{"compound": "RuB2", "space_group": "Pmmn", "method": "optB88-vdW//rev-vdW-DF2", "remark": "not checked against measurements; has imaginary modes", "energy of formation [eV per atom]": -0.25}
{"compound": "initially unpassivated platinum (111) surface with iodine adsorbed to an areal density of 7.5 atoms/nm²", "system": "0.80 nm² slab cell", "method": "r2SCAN+rVV10", "remark": "a rebuilt layer, which a real surface needn't reach; r2SCAN+rVV10's magnetism here may be an artefact", "mean Bader charge before the modification (lifted surface Pt bonded to 4 I of the added atoms) [e]": -0.06, "mean Bader charge after the modification (lifted surface Pt bonded to 4 I of the added atoms) [e]": -0.02}
{"compound": "bimolecular gas-phase exchange NbI5 + Si2H6 → NbHI4 + SiH3SiH2I", "method": "ωB97M-V//ωB97X-D3(BJ)", "Eckart tunneling factor at the highest transition state (100 °C)": 1, "Eckart tunneling factor at the highest transition state (200 °C)": 1, "Eckart tunneling factor at the highest transition state (300 °C)": 1, "Eckart tunneling factor at the highest transition state (400 °C)": 1}
{"compound": "α-quartz silica", "system": "As–B defect pair (As_Si–B_Si), charge 0, C1 symmetry, local vibrational mode: the 2nd highest of 3, in a phonon gap", "method": "PBEsol at r2SCAN's lattice", "remark": "its lab check passed, but had no case like this; the structure may be metastable in r2SCAN", "harmonic wavenumber [cm-1]": 897}
{"compound": "aqueous cleavage of the Hf-O bond of Hf(OH)3-OHf(OH)3 (a cluster model of HfO2) by oxalic acid", "system": "with 3 extra explicit water molecules and 1 M etchant, route where the new group first attaches to the metal", "method": "LC-ωPBE-D3(BJ)/SMD//B3LYP-D4", "remark": "this method missed its lab check; the change with temperature is unreliable; rough, as its top isn't a saddle; the metal has fewer neighbors than in many solids, so may react far more easily than its film; the metal may hold too few waters; ωB97M-V's barriers on metals are below measured ones; forms with a further bridge, which can be much lower, were left out", "log10 of the Eyring rate per bond in s⁻¹ (80 °C, 1 mol/L of etchant)": 2.8}
{"compound": "gaseous AlCl3(AsH3)", "method": "PBE0-D3(BJ)", "dipole moment [D]": 5.23, "HOMO energy [eV]": -8.71, "calculated HOMO-LUMO gap [eV]": 7.59, "zero-point energy [kJ/mol]": 77.2, "standard entropy at 298 K [J/(mol K)]": 399, "harmonic wavenumber of the strongest infrared band [cm-1]": 575}
{"compound": "breaking of the Si-O bond in a cluster model of SiO2, Si(OSiH3)2F-OSiH3, by aqueous H2O2 along a pathway that preserves the latter's O-O bond", "system": "3 additional explicit water molecules, 1 M etchant, associative pathway, not the lowest path found", "method": "PBE0-D3(BJ)/SMD//B3LYP-D4", "remark": "this method missed its lab check", "Gibbs energy barrier at 25 °C (largest rise from the reactants or any minimum reached first) [kJ/mol]": 90.4}
{"compound": "gas-phase dissociative electron attachment e⁻ + YCl2(NEtMe) → YCl(NEtMe)⁻ + Cl", "method": "ωB97M-V//ωB97X-D3(BJ)", "remark": "not checked against measurements", "thermochemical threshold energy at 0 K [eV]": 4.40}
{"compound": "Sc-doped m-ZrO2 (P21/c), 6.25 cat% Sc, with 1.56% compensating O vacancies", "system": "εxx = εyy = +2% referred to the polar phase's (001) plane, this phase's own lowest-energy orientation, one SQS realization, Zr30Sc2O63", "method": "GGA-PBEsol", "remark": "not checked against measurements", "mean static permittivity (at fixed strain)": 20.1, "static permittivity normal to the film (at fixed strain, with its long axis in the film's plane and its twofold axis in the film's plane)": 22.5, "mean optical permittivity": 5.23, "lowest principal static permittivity (at fixed strain)": 17.3, "middle principal static permittivity (at fixed strain)": 20.5, "highest principal static permittivity (at fixed strain)": 22.5}
{"compound": "gas-phase dissociative ionization e⁻ + ZnMe(GeH3) → ZnMe + GeH3⁺ + 2 e⁻", "method": "B2GP-PLYP-D3(BJ)//ωB97X-D3(BJ)", "remark": "not checked against measurements", "thermochemical threshold energy at 0 K [eV]": 10.81}
{"compound": "planar-constrained hexagonal h-AlN with 8.33% of the cations replaced by Zn and 8.33% by Si", "system": "stress-free, Al40Zn4Si4N48 SQS supercell, one configuration", "method": "r2SCAN+rVV10", "effective coordination number of N": 4.5, "mean bond length of N [Å]": 1.935}
{"compound": "O-precovered Ru(0001) (0.25 ML, hcp sites, 2×2)", "system": "C atom (bonded to 3 H and C) of intact adsorbed EtCOOH, adsorbed at an areal density of 0.99/nm²", "method": "RPBE ΔSCF on r2SCAN+rVV10 geometries", "remark": "its lab check passed, but had no case like this; the hole is probably overscreened in this small cell", "core-level C 1s binding energy (from the Fermi level, calibrated to one measured line) [eV]": 285.20}